Simulation summary

| Formula | System | Theory | Separation of the hydrogen and nitrogen atoms between which the reaction forms a bond [Å] | Hydrogen-nitrogen bond order from Mayer analysis for the bond that the reaction forms |
|---|---|---|---|---|
| product adduct Sc(N(CH3)2)2I···HN(CH3)2 of the gas-phase protolysis of Sc(N(CH3)2)3 by HI | spin multiplicity 1 | ωB97X-D3(BJ) | 1.02 | 0.94 |
| product complex of the gas-phase reaction Ta(N(CH3)2)5 + SiH3OH → Ta(N(CH3)2)4(OSiH3) + HN(CH3)2 | singlet; second reactant: a molecular model of a lone silanol, in its smallest model; surface modeled: silica | ωB97X-D3(BJ) | 1.02 | 0.93 |
| reactant complex of the gas-phase protolysis Si(CH3)3(N(CH3)2) + CH3C(O)OH → Si(CH3)3(OC(CH3)(O)) + HN(CH3)2 | spin multiplicity 1 | ωB97X-D3(BJ) | 1.69 | 0.13 |
| transition state of the gas-phase protolysis Si(CH3)3(N(CH3)2) + HBr → SiBr(CH3)3 + HN(CH3)2 | step 2 of 2 on the singlet surface | ωB97X-D3(BJ) | 1.02 | 0.91 |